First-principles data

According to one-shot HSE06 on r2SCAN+rVV10 orbitals and geometries, a free-standing (111) slab of polar orthorhombic (Pca21) ZrO2 with 6 cation layers (Si-doped in the outermost cation plane of the positive polar face, 1 Zr replaced per 1×2 cell of 92 Å², 2 OH⁻ per cell added to that face and 2 H⁺ to the negative face, polar axis c) (remark: not checked against measurements; includes a lasting rearrangement of the host) has a reaction energy for Si doping from alpha-cristobalite, expelling monoclinic-phase ZrO2 of 0.611 eV per Si.
At the PBEsol on r2SCAN+rVV10 geometries level, an unsupported 6-cation-layer slab model of the rutile (P42/mnm) TiO2 (110) surface (1 Si_Ti in a bare 2×1 cell of 38 Å², dopants in the innermost layers) (remark: not checked against measurements) shows a solution energy (taking up α-cristobalite and giving off rutile TiO2) of 0.893 eV per Si and an absolute change in vacuum-level offset upon doping of 0.16 eV.
At the PBEsol on r2SCAN+rVV10 geometries level, an isolated slab with 6 metal-atom layers built from bulk P21/c HfO2 in the (111) orientation (bare, 1 Si replacing Hf per 49 Å² cell, dopants in the second cation layer of the film) (remark: not checked against measurements) shows a reaction energy for Si doping from alpha-cristobalite, expelling monoclinic-phase HfO2 of 1.515 eV per Si and a change in vacuum-level discontinuity on dopant incorporation (surface near the dopants minus remote surface) of -0.04 eV.